Formula, Space group, System, Theory, Computed band gap [eV]
Co2ZrP2, #164, at 3 GPa, HSE06, 0.00